barium copper silicide (BaCuSi2) (Cmcm, No. 63) | r²SCAN | theoretical band gap: 0.00 eV
Au-Ni compound Au7Ni (I4/mmm, No. 139) | HSE | theoretical band gap: 0.00 eV
scandium indium selenide (Sc2InSe) (P6_3/mmc, No. 194) | sX-LDA | theoretical band gap: 0.00 eV
Ag2BaSiS3Se (Cmm2, No. 35) | r²SCAN | theoretical band gap: 1.18 eV
Al2Cd2O4Se (P-3m1, No. 164) | MS-PBEl | theoretical band gap: 0.00 eV
C10H4Cl4N2O2 (C2/c), at 6 GPa | HSE06+D3(BJ) | theoretical band gap: 3.15 eV
CaMn2O5 (Pmmn), +3% uniaxial strain along [001], other dimensions held | M06-SX | theoretical band gap: 2.20 eV
lithium barium bismuth oxide (LiBa4Bi3O12) (Im-3m, No. 229) | HSE (remark: doubtful: two programs disagree under PBEsol) | theoretical band gap: 2.06 eV